Computed values

## C22H30FeO4 (space group No. 2)
r2SCAN+rVV10 results
per-atom electron population of the occupied Fe(3d) states: 6.7
barycentre of the filled part of the Fe 3d band referenced to the valence band edge Ev: -0.59 eV
per-atom electron population of the occupied H(1s) states: 0.7
barycentre of the filled part of the H 1s band referenced to the valence band edge Ev: -6.05 eV
per-atom electron population of the occupied C(2p) states: 2.8
barycentre of the filled part of the C 2p band referenced to the valence band edge Ev: -5.59 eV

## intermetallic YbIrIn5 (space group No. 123)
r2SCAN meta-GGA results
reflectance (λ = 450 nm): 59 %
reflectance (λ = 550 nm): 56 %
reflectance (λ = 633 nm): 62 %
reflectance (λ = 650 nm): 62 %

## intermetallic ScPtCu4 (space group No. 216)
r2SCAN meta-GGA results
N(EF): 0.76 per eV per atom

## intermetallic HoTl3 (space group No. 221)
r2SCAN meta-GGA results
optical dielectric constant (real part, 633 nm): -21
imaginary permittivity ε″ at 633 nm: 18

## BaCa2WN4 (space group Pbca)
r2SCAN meta-GGA results
hole mass parallel to the c-axis: 6.2 m_e
hole mass along the b-axis: 7.1 m_e
hole effective mass along [100]: 7.5 m_e

## CaRh3Ge7 (space group R-3c)
r2SCAN meta-GGA results
mean atoms-in-molecules (AIM) charge on Ca: 1.41 e
mean atoms-in-molecules (AIM) charge on Rh: -0.71 e
mean atoms-in-molecules (AIM) charge on Ge: 0.10 e

## Ca5YAu6 (space group Immm)
r2SCAN meta-GGA results
modulus of rigidity (G): 24.6 GPa
E-modulus: 65.1 GPa
Poisson's ratio (μ): 0.32
density ρ: 8.71 g cm⁻³
K: 60.3 GPa
AU: 0.01

## C18H30Ni2O24Zn (space group No. 5)
r2SCAN+U+rVV10 results
onset of opposite-spin states below the top of the valence band: 0.30 eV
width of the fully spin-polarized energy window above the CBM: 0.00 eV

## LiMg2AtO6 (space group No. 146)
r2SCAN meta-GGA results
atomic volume: 11.3 Å3/atom

## Mg4Ta3NbN8 (space group R-3m)
r2SCAN meta-GGA results
mean atoms-in-molecules (AIM) charge on Mg: 1.73 e
mean atoms-in-molecules (AIM) charge on Ta: 2.28 e
mean atoms-in-molecules (AIM) charge on Nb: 2.03 e
mean atoms-in-molecules (AIM) charge on N: -1.97 e

## Zr4Mn4Si7 (zirconium manganese silicide) (space group No. 139)
r2SCAN meta-GGA results
formation energy: -0.69 eV/atom

## ScCo2IrB (scandium cobalt iridium boride) (space group No. 123)
r2SCAN meta-GGA results
net magnetization: 0.00 μ_B/atom